With G0W0@HSE06, we obtain for marcasite-type RuAs$_2$ (geometry: r2SCAN) a calculated lowest direct bandgap of 1.33 eV.
Calculations on Rb2TeI6 [Fm-3m] with DFT (PBEsol) yield a calculated lowest direct bandgap of 1.48 eV.
As measured, Tl6SI4 (P4/mnc) has a band gap of 2.04 eV. With CAM-B3LYP, we obtain for Tl$_6$SI$_4$ [P4/mnc] (geometry from r2SCAN plus rVV10 nonlocal correlation) a calculated lowest direct bandgap of 4.41 eV.
In experiments on MgTiO3 (R-3), the band gap is 3.7 eV (298 K). Calculations on geikielite (MgTiO$_3$) [R-3] with PBE+D3 yield a calculated lowest direct bandgap of 3.64 eV.